First-principles data

| Formula | Symmetry | System | Method | Remark | Result |
|---|---|---|---|---|---|
| Al1 As4 In3 | P$\bar{4}$3m | strained +4.5% in shear between [110] and [001] | SevenNet-0 (machine-learned potential) | - | energy relative to the unstrained cell 4.310 meV/atom; shear stress 1.085 GPa |
| Mg1 O3 Sn1 | Pca2$_1$ | - | vdW-DF2 | doubtful: it includes the strain energy of another functional's geometry | formation energy -2.11 eV/atom |
| Ga2 Sr1 | P6/mmm | uniaxial ε_[1$\bar{1}$00] = +1.6%, ε$_⊥$ = 0 | DFT-PBEsol | - | mean distance to the nearest neighbour 2.816 Å; shortest distance from Ga to its first shell of neighbours 2.507 Å; longest distance from Ga to its first shell of neighbours 2.521 Å |
| Co2 Ir1 | P$\bar{3}$m1 | - | DFT (LDA) | not the ground state | formation energy 0.10 eV/atom |
| Al1 Ga1 In1 N3 | P3m1 | uniaxial ε_[11$\bar{2}$0] = +3.6%, ε$_⊥$ = 0 | SevenNet-l3i5 (machine-learned potential) | - | energy relative to the unstrained cell 12.93 meV/atom; uniaxial stress, positive in tension 8.834 GPa |
| Ga3 In1 O6 | R3 | uniaxially strained by +1.5% along [0001] | DFT-PBEsol | - | lattice constant a 5.113 Å; lattice constant c 13.88 Å; density 6.656 g/cm³; mean distance to the nearest neighbour 1.958 Å; shortest distance from In to its first shell of neighbours 2.086 Å; longest distance from In to its first shell of neighbours 2.262 Å |
| MoCu | P-6m2 | - | DFT (LDA) | - | density 9.911 g/cm³; mean distance to the nearest neighbour 2.629 Å; lattice constant a 2.629 Å; lattice constant c 4.464 Å; mean distance from the Cu site to its 12 nearest neighbours 2.664 Å |
| normal spinel MgAl$_2$O$_4$ | - | biaxial ε$_∥$ = -0.5%, (001) plane | DFT-PBE | - | computed band gap 5.42 eV |
| Hf1 S1 Se1 | - | 2D slab, lattice fixed to that of MoSSe | DFT-PBEsol | - | mean distance to the nearest neighbour 2.493 Å; height between the outermost atoms 3.692 Å; mean distance from the Hf site to its 6 nearest neighbours 2.543 Å |
| Au10 Bi1 In1 | C2 | biaxial ε$_∥$ = -0.5%, (100) plane | DFT-PBEsol | - | lattice constant a 10.16 Å; lattice constant b 5.007 Å; lattice constant c 9.060 Å; density 17.34 g/cm³; mean distance to the nearest neighbour 2.870 Å; shortest distance from In to its first shell of neighbours 2.880 Å |
| Se4 Sn1 Ti1 | Pmc2$_1$ | - | MACE-MPA-0 (machine-learned potential) | doubtful: it includes the strain energy of another functional's geometry | energy relative to the P3m1 order with 0% unlike pairs 7.835 meV/atom |
| Li1 S2 Sc1 | P$\bar{6}$m2 | - | MACE-MPA-0 (machine-learned potential) | - | lowest optical phonon at the zone centre (negative if imaginary) 93.96 cm⁻¹ |